Simulation summary

monoclinic Ge4Ir3Pt (Pm, No. 6), arsenic atom occupying a germanium lattice site (next to 4 Ir and 2 Pt), 1 in 16 by SevenNet-0 (machine-learned potential) → energy of substitution 0.2 eV
CdGeO3 (C2/c) by DFT-r2SCAN → calculated smallest valence-to-conduction band gap at the same k-point 2.322 eV
(101)-oriented tetragonal CuFe4Rh5 surface (P4/mmm, No. 123), 11.7 Å film by DFT-PBEsol → density of electronic states g(E) within roughly 0.2 eV on either side of the Fermi level 0.916 states/eV per atom, spin polarization P close to the Fermi level -18.84 %, maximum local spin moment 3.245 μ_B
(0001)-oriented hexagonal Al3Co surface (P63/mmc, No. 194), 7.5 Å film by DFT-r2SCAN → density of electronic states g(E) within roughly 0.2 eV on either side of the Fermi level 0.564 states/eV per atom
gamma AlTi by HSEsol → density of electronic states g(E) within roughly 0.4 eV on either side of the Fermi level 0.586 states/eV per atom
orthorhombic Ag2Al3Cu7 (Imm2, No. 44) by DFT (LDA) (remark: doubtful: it includes the strain energy of another functional's geometry) → ΔEf -0.2 eV per atom
(110)-oriented cubic AlCoCuIr surface (F-43m, No. 216), 4.1 Å film by PBEsol+DMFT → maximum dynamically screened moment of a d shell in the paramagnetic state 1.687 μ_B, largest instantaneous d-shell magnetic moment 1.869 μ_B
(101)-oriented tetragonal Ni8Ru surface (I4/mmm, No. 139), 12.7 Å film by DFT-HSE06 (remark: doubtful: the cells may be in different spin or electronic states, so their differences needn't come from the stated change) → vacuum work function 4.4 eV
D03 Fe3Ga, cobalt atom occupying an iron lattice site (next to 8 Fe), 1 in 24 by DFT-r2SCAN → unit-cell parameter a 5.791 Å, average distance from the dopant site to its 8 nearest neighbors 2.480 Å, ΔV/V (per-atom volumes) -0.169 %
tetragonal Ga2MnO4 (I-4, No. 82), iron atom occupying a manganese lattice site, 1 in 5 by PBEsol+DMFT → maximum dynamically screened moment of a d shell in the paramagnetic state 4.834 μ_B, largest instantaneous d-shell magnetic moment 4.851 μ_B
trigonal Co4CuNi (P3m1, No. 156) by DFT-r2SCAN → elastic stiffness constant C13 112.3 GPa, elastic stiffness constant C33 365.3 GPa, elastic stiffness constant C44 72.51 GPa, maximum local spin moment 1.945 μ_B, VRH Poisson's ratio 0.311, isotropic aggregate VP 5.998 km s⁻¹
infinite-layer CaCuO2, tungsten atom occupying a copper lattice site, 1 in 8 by DFT-PBEsol → density of electronic states g(E) within roughly 0.4 eV on either side of the Fermi level 0.193 states/eV per atom
rhombohedral InSe3Y (R3m, No. 160), iodine atom occupying a selenium lattice site (next to 1 In), 1 in 21 by r2SCAN+D3(BJ) → unit-cell parameter a 4.157 Å, length of lattice vector c 29.47 Å, average distance from the dopant atom to the nearest neighboring atom 3.150 Å, ΔV/V (per-atom volumes) 2.639 %
triclinic Mg2O3S2Zn3 (P1, No. 1) by DFT-PBEsol → ε∞ (isotropic average) 4.885, long-wavelength index of refraction (isotropic average) 2.210
rhombohedral Al2C3Ti4W (R3m, No. 160) by optPBE-vdW → density of electronic states g(E) within roughly 0.4 eV on either side of the Fermi level 0.359 states/eV per atom
(010)-oriented monoclinic AlAuS2 surface (P2/c, No. 13), 7.1 Å film by DFT-PBEsol → surface energy 0.3 J/m^2